formula	case	theory	Ir-C separation at the saddle point for the dissociating bond [angstrom]	magnitude of the TS imaginary frequency with the slab atoms held fixed [cm⁻¹]	net atomic Bader charges summed over the adsorbate in the transition state [e]	change in forward activation energy on including zero-point energy [eV]
Ir(acac)(CO)2* → Ir(acac)(CO)* + CO* on Ir(211) with 2.2 Si per nm² preadsorbed	1.82 nm² cell, acac: acetylacetonate	rev-vdW-DF2	2.57	77	-0.43	-0.02